* Ni2InSn [Pmm2], Cu substituting for Ni (site 1 of 4), 1 in 12: PBEsol (remark: doubtful: the average over energy may be far from the value at the Fermi level itself, and can even change the other way) density of states within about 0.4 eV of the Fermi energy 0.502 states/eV per atom
* orthorhombic In<sub>3</sub>Al<sub>2</sub>P<sub>4</sub>As [Imm2, orthorhombic]: PET-MAD-S 1.6 (machine-learned potential) Debye temperature derived from elastic moduli 335.5 K
* cubic CrIr<sub>3</sub> [Pm-3m, cubic], (111) surface, t<sub>film</sub> = 6.5 Å: HSE06 (remark: doubtful) spin polarisation near the Fermi level 33.57 %
* Ca<sub>2</sub>SF<sub>2</sub>, (11-20)-oriented slab, roughly 10 angstroms thick, using the ordered phase's crystallographic axes: HSEsol E<sub>vac</sub> − E<sub>VBM</sub> 5.24 eV
* tetragonal Sn<sub>6</sub>SiO<sub>8</sub> [I-4m2, tetragonal], zirconium substituting for tin, 1-in-12 replacement: r2SCAN unit cell dimension c 11.38 angstrom, average nearest-neighbor distance at the 2-coordinate dopant site 1.931 angstrom, change in cell volume per atom 3.047 %
* tetragonal YRuZn<sub>2</sub> [I4/mmm, tetragonal], neutral zinc vacancy defect, periodic cell with 32 atoms: optPBE-vdW density of states within about 0.4 eV of the Fermi energy 0.401 states/eV per atom
* tetragonal In<sub>3</sub>Al<sub>2</sub>AsSb<sub>4</sub> [I-4m2, tetragonal], (100) surface, t<sub>film</sub> = 4.5 Å: HSE06 mean NN distance 2.651 angstrom, slab thickness between the outermost nuclei 3.157 angstrom, minimum distance between any two atoms 2.378 angstrom
* monoclinic W<sub>2</sub>SeTe<sub>3</sub> [Cm, monoclinic], 2D sheet, 3-layer: r²SCAN+rVV10 (remark: doubtful) electron affinity 3.56 eV
* orthorhombic TiRuSi [Pnma, orthorhombic]: LDA density of states within about 0.4 eV of the Fermi energy 0.606 states/eV per atom
* monoclinic MnFePt<sub>2</sub>Ni<sub>7</sub> [Cm, monoclinic]: MACE-MPA-0 (machine-learned potential) volume 12.1 Å^3/atom
* Rh3Cu5 [R-3m], neutral Rh-on-Cu antisite (site 3 of 3), 32-atom cell, Cu-rich: PBEsol E<sub>f</sub> 0.21 eV
* orthorhombic IrCo<sub>4</sub>Al<sub>5</sub> [Cmmm, orthorhombic], neutral aluminum vacancy defect (next to 6 Al and 8 Co), 40 atoms per supercell, pure elements as reference: LDA (remark: doubtful: it includes the strain energy of another functional's geometry) E<sub>f</sub> 3.57 eV
* orthorhombic BaIrAs<sub>2</sub> [Cmcm, orthorhombic], (001) surface, t<sub>film</sub> = 6.8 Å: HSE06 (remark: doubtful: it includes the strain energy of another functional's geometry) surface energy per unit area 0.75 J/m²
* monoclinic MgY<sub>3</sub>O [C2/m, monoclinic]: r2SCAN a 6.838 angstrom, unit cell dimension b 6.838 angstrom, unit cell dimension c 4.835 angstrom
* rhombohedral Co<sub>4</sub>Pd [R-3m, rhombohedral], (10-11) surface, t<sub>film</sub> = 6.6 Å: PBEsol surface energy per unit area 2.51 J/m²
* AlB2, (10-11) film, about 10 Å thick: r2SCAN (remark: doubtful) vacuum work function 4.28 eV
* hexagonal YScCS [P6<sub>3</sub>mc, hexagonal], (11-20) surface, t<sub>film</sub> = 7.1 Å: PBEsol surface energy per unit area 1.55 J/m²
* orthorhombic Zn<sub>2</sub>GePbAs<sub>4</sub> [Fmm2, orthorhombic]: PBEsol volume 24.2 Å^3/atom
* Pt2Cu5Ge [Pbam], Pd substituting for Pt, 1 in 8: r2SCAN substitutional energy 0.13 eV
* TiFeIrGa [F-43m], (110) surface, 6.3 Å film: PBEsol surface energy per unit area 2.47 J/m²
* orthorhombic Ga<sub>3</sub>Al<sub>3</sub>As<sub>2</sub>Sb<sub>4</sub> [Pmm2, orthorhombic], neutral interstitial arsenic, 24 atoms per supercell, pure elements as reference: optPBE-vdW (remark: doubtful: it includes the strain energy of another functional's geometry) E<sub>f</sub> 2.59 eV
* CaGa2Al2 [P4/nmm], (100) surface, 6.4 Å film: rVV10 vacuum work function 4.17 eV
* orthorhombic Mg<sub>3</sub>HgSe<sub>4</sub> [Pmn2<sub>1</sub>, orthorhombic], cadmium substituting for mercury, 1-in-4 replacement: PBEsol+D3(BJ) (remark: doubtful: it includes the strain energy of another functional's geometry) substitutional energy -0.69 eV
* hexagonal Cd<sub>3</sub>SeTe<sub>2</sub> [P6<sub>3</sub>mc, hexagonal], antimony substituting for tellurium (site 2 of 2), 1-in-12 replacement: HSE06 (remark: doubtful) calculated widest band gap in the vicinity of the Fermi level 0.759 eV
* trigonal Sc<sub>3</sub>Si<sub>5</sub> [P31m, trigonal], neutral hydrogen interstitial, periodic cell with 24 atoms: r2SCAN density of states within about 0.4 eV of the Fermi energy 0.264 states/eV per atom
* Hf2VSnS8 [P2/m], neutral Hf vacancy, 36-atom cell, from the pure elements: r²SCAN+D3(BJ) E<sub>f</sub> 8.35 eV
* orthorhombic Mg<sub>3</sub>BeC<sub>4</sub>N<sub>8</sub> [I222, orthorhombic]: PBEsol calculated band-gap energy 3.72 eV
* orthorhombic Cd<sub>4</sub>LaZn [Pmma, orthorhombic]: MS-B86bl density of states within about 0.4 eV of the Fermi energy 0.384 states/eV per atom
* hexagonal Zn<sub>2</sub>Mo<sub>3</sub>O<sub>8</sub> [P6<sub>3</sub>mc, hexagonal]: PBEsol (remark: doubtful: this method may have relaxed the cell to another structure than the given one) density of states within about 0.4 eV of the Fermi energy 0.104 states/eV per atom
* tetragonal Ba<sub>2</sub>SrMg [P4/mmm, tetragonal], (110) surface, t<sub>film</sub> = 18.3 Å: r²SCAN+SOC (remark: doubtful) density of states within about 0.2 eV of the Fermi energy 1.290 states/eV per atom
* trigonal Hf<sub>2</sub>Ni<sub>4</sub>ZnGa [P-3m1, trigonal]: PBEsol density of states within about 0.2 eV of the Fermi energy 0.647 states/eV per atom, Voigt–Reuss–Hill shear modulus 63.69 GPa, E<sub>Hill</sub> 170.1 GPa, C<sub>11</sub> 259.5 GPa, C<sub>12</sub> 144.7 GPa, C<sub>13</sub> 117.5 GPa
* rhombohedral VMoMnFeAl [R3m, rhombohedral], gallium substituting for aluminum, 1-in-7 replacement: r2SCAN a 4.077 angstrom, unit cell dimension c 12.95 angstrom, average nearest-neighbor distance at the 14-coordinate dopant site 2.692 angstrom, change in cell volume per atom -0.029 %